DFT results

the study of doping limits (r2SCAN+rVV10, against HSE06's band edges) run on RuIn3 (space group P42/mnm) finished: E_pin(p-type) − E_VBM = -0.54 eV
the study of doping limits (r2SCAN+rVV10, against HSE06's band edges) run on hexagonal GaTe (space group P63/mmc) finished: E_pin(p-type) − E_VBM = -1.16 eV
the study of doping limits (r2SCAN+rVV10, against HSE06's band edges) run on InScTe3 (space group R3m) finished: E_pin(p-type) − E_VBM = -0.25 eV, n-type doping limit below the conduction band minimum = 0.13 eV
the study of doping limits (r2SCAN, against HSE06's band edges) run on CuAu-type copper indium telluride finished: E_pin(p-type) − E_VBM = -0.21 eV, n-type doping limit below the conduction band minimum = 0.029 eV
the study of doping limits (r2SCAN+rVV10, against HSE06's band edges) run on AlNOZn (space group Pca21) finished: E_pin(p-type) − E_VBM = 1.97 eV
the study of doping limits (r2SCAN, against HSE06's band edges) run on Ba2BiLaO6 (space group P21/c) finished: E_pin(p-type) − E_VBM = 1.18 eV, n-type doping limit below the conduction band minimum = 0.30 eV
the study of doping limits (r2SCAN+rVV10, against HSE06's band edges) run on Ag2SiTe4Zn (space group I-42m) finished: E_pin(p-type) − E_VBM = -0.12 eV, n-type doping limit below the conduction band minimum = 0.71 eV
the study of doping limits (r2SCAN, against HSE06's band edges) run on praseodymium oxysulfide (space group P-3m1) finished: E_pin(p-type) − E_VBM = 0.52 eV, n-type doping limit below the conduction band minimum = -0.57 eV
the study of doping limits (r2SCAN+rVV10, against HSE06's band edges) run on chalcopyrite copper indium sulfide (space group I-42d) finished: E_pin(p-type) − E_VBM = -0.19 eV, n-type doping limit below the conduction band minimum = -0.20 eV
the study of doping limits (r2SCAN+rVV10, against HSE06's band edges) run on O3Sn2Sr (space group Pcca) finished: E_pin(p-type) − E_VBM = 0.43 eV
the study of doping limits (r2SCAN, against HSE06's band edges) run on GaOF (space group Pnma) finished: E_pin(p-type) − E_VBM = 1.76 eV, n-type doping limit below the conduction band minimum = 0.69 eV
the study of doping limits (r2SCAN+rVV10, against HSE06's band edges) run on samaria (space group Immm) finished: E_pin(p-type) − E_VBM = 0.60 eV, n-type doping limit below the conduction band minimum = -0.58 eV
the study of doping limits (r2SCAN+rVV10, against HSE06's band edges) run on AgAlCd2Te4 (space group I-42m) finished: E_pin(p-type) − E_VBM = 0.37 eV, n-type doping limit below the conduction band minimum = 0.66 eV, lower of the n-type and p-type doping limits = 0.37 eV
the study of doping limits (r2SCAN, against HSE06's band edges) run on Ba4Zr3O10 (space group I4/mmm) finished: E_pin(p-type) − E_VBM = 0.98 eV
the study of doping limits (r2SCAN, against HSE06's band edges) run on AlCuSeTe (space group I212121) finished: E_pin(p-type) − E_VBM = -0.12 eV, n-type doping limit below the conduction band minimum = 0.88 eV, lower of the n-type and p-type doping limits = -0.12 eV
the study of doping limits (r2SCAN, against HSE06's band edges) run on Cu2CdGeSeS3 (space group Pmn21) finished: E_pin(p-type) − E_VBM = 0.19 eV, n-type doping limit below the conduction band minimum = 0.528 eV
the study of doping limits (r2SCAN, against HSE06's band edges) run on niobium dioxide (space group P21/c) finished: E_pin(p-type) − E_VBM = 0.41 eV, n-type doping limit below the conduction band minimum = -0.48 eV
the study of doping limits (r2SCAN+rVV10, against HSE06's band edges) run on In2Mg3S6 (space group P-3m1) finished: E_pin(p-type) − E_VBM = 1.26 eV, n-type doping limit below the conduction band minimum = 0.33 eV
the study of doping limits (r2SCAN, against HSE06's band edges) run on Ag2CdS2Se2Si (space group Pc) finished: E_pin(p-type) − E_VBM = 0.44 eV, n-type doping limit below the conduction band minimum = 0.84 eV
the study of doping limits (r2SCAN, against HSE06's band edges) run on strontium tellurate (space group Pbcn) finished: E_pin(p-type) − E_VBM = 1.20 eV
the study of doping limits (r2SCAN, against HSE06's band edges) run on ilmenite cadmium titanate (space group R-3) finished: E_pin(p-type) − E_VBM = 1.70 eV, n-type doping limit below the conduction band minimum = 0.88 eV
the study of doping limits (r2SCAN, against HSE06's band edges) run on AlAsO3 (space group Pnma) finished: E_pin(p-type) − E_VBM = 0.39 eV, n-type doping limit below the conduction band minimum = 3.55 eV
the study of doping limits (r2SCAN, against HSE06's band edges) run on SiPN3 (space group Cc) finished: E_pin(p-type) − E_VBM = 1.96 eV, n-type doping limit below the conduction band minimum = 2.26 eV
the study of doping limits (r2SCAN, against HSE06's band edges) run on Al4Ga2O9 (space group C2/m) finished: E_pin(p-type) − E_VBM = 0.56 eV, n-type doping limit below the conduction band minimum = 0.72 eV
the study of doping limits (r2SCAN, against HSE06's band edges) run on Bi4CaO9 (space group P2/c) finished: E_pin(p-type) − E_VBM = 1.04 eV
the study of doping limits (r2SCAN, against HSE06's band edges) run on AlGeO3 (space group P-31m) finished: E_pin(p-type) − E_VBM = 2.06 eV, n-type doping limit below the conduction band minimum = 0.89 eV
the study of doping limits (r2SCAN, against HSE06's band edges) run on rock-salt ZnO (space group Fm-3m) finished: E_pin(p-type) − E_VBM = 0.72 eV, n-type doping limit below the conduction band minimum = -0.46 eV
the study of doping limits (r2SCAN+rVV10, against HSE06's band edges) run on YMoB4 (space group Pbam) finished: E_pin(p-type) − E_VBM = -1.36 eV, lower of the n-type and p-type doping limits = -1.36 eV
the study of doping limits (r2SCAN, against HSE06's band edges) run on Al5O3N3 (space group Pmm2) finished: E_pin(p-type) − E_VBM = 1.90 eV
the study of doping limits (r2SCAN, against HSE06's band edges) run on alpha-quartz-type gallium arsenate finished: E_pin(p-type) − E_VBM = 1.77 eV
the study of doping limits (r2SCAN, against HSE06's band edges) run on Al14Ba12O33 (space group I-4) finished: E_pin(p-type) − E_VBM = 1.17 eV
the study of doping limits (r2SCAN, against HSE06's band edges) run on ZnBeTe2 (space group I-42d) finished: E_pin(p-type) − E_VBM = -0.71 eV, n-type doping limit below the conduction band minimum = 0.91 eV, lower of the n-type and p-type doping limits = -0.71 eV